Simulation summary

| formula | symmetry | method | remark | formation energy referenced to the C2/m phases of NiC2N2S2 and NiC2N2Se2 [meV/atom] |
|---|---|---|---|---|
| NiC2N2SeS | Cm, no. 8 | AM05+U+SOC | doubtful: it includes the strain energy of another functional's geometry | 2.424 |